formula; space group; case; theory; remark; result
monoclinic MnMg₂Te₃; Cc; -; r2SCAN+rVV10; -; "mean on site force constant (Mg) 80 N/m; mean on site force constant (Mn) 89 N/m; mean on site force constant (Te) 97 N/m"
wulfenite (PbMoO4); I41/a; holes; HSE06 + spin-orbit coupling; -; "Seebeck coefficient at 900 K (doping 1e+18 per cm³) 789 μV/K; Seebeck coefficient at 900 K (doping 1e+19 per cm³) 591 μV/K; Seebeck coefficient at 900 K (doping 1e+20 per cm³) 392 μV/K; Seebeck coefficient at 900 K (doping 1e+21 per cm³) 195 μV/K"
tetragonal CuLaBaO₄; I4mm; 300 K; r2SCAN; -; "median free path (heat carriers) 31 nm; median speed (heat carriers) 2.9 km/s; median lifetime (heat carriers) 8.9 ps"
orthorhombic Cu₃Er₂TlS₅; Cmcm; -; r2SCAN; 4f levels left out; "energy above hull 0.0 meV/atom; density 6.77 g/cm³; formation energy with spin-orbit coupling -1.277 eV/atom"